Computed values

Pt2GeSi (Pmma), (100) surface, 5.0 Å film | PBE | workfunction 4.74 eV
bcc Fe(001) slab (#229), 4.3 Å thick | PBE | workfunction 3.80 eV [measured: work function = 4.68 eV (bcc, single crystal, (001) face)]
La2Bi (I4/mmm), (100) surface, 4.6 Å film | AM05 | workfunction 2.05 eV
Y5Ru2(001) slab (#15), 3.6 Å thick | PBE | workfunction 2.06 eV
ThSbTe (P4/nmm), (100) surface, 6.6 Å film | r2SCAN | workfunction 3.65 eV
AgAl (R-3m), (10-11) surface, 7.7 Å film | PW91 | workfunction 3.89 eV
IrNiGe2(100) slab (#31), 3.6 Å thick | PBE | workfunction 4.65 eV
beta-Co(001) slab, 12.1 Å thick | revPBE | workfunction 4.22 eV [measured: Co (fcc, Fm-3m): work function = 5 eV]